DFT results

1. Ni [No. 225], B-steps, running along a close-packed direction with triangular microfacets, on the (111) surface, no reconstruction, monolayer-high, from the (775) vicinal surface with 13.4 Å wide terraces: DFT (PBEsol) (remark: the same calculation in r2SCAN+rVV10 missed its lab check) step formation energy per period 415 meV, step formation energy per length 169.7 meV/Å